rev-vdW-DF2 gives H2 adsorbed on Mo(110) precovered with 1.7 (CH3)3CN per nm² (1.75 nm² cell) a smallest bond length between H of the adsorbate and Mo of the surface of 1.89 Å and an intra-adsorbate H–H bond length of 0.88 Å.
rev-vdW-DF2 gives a substitutional Ta atom in the top layer of Ru(10-10) (remark: this method missed its lab check on pure metals) an E_sub (Ta replacing Ru, solid Ta and Ru as references) of -1.06 eV and a segregation energy E_seg with respect to the same type of site at a depth of 4.6 Å (negative if this site is favoured) of -0.31 eV.